Simulation summary

PET-OMAD-S (machine-learned potential) run on Pb6S5Se in P-3m1, neutral point defect V_{S} (site 3 of 3), 36-atom cell, from the pure elements finished: ΔE_f = 2.11 eV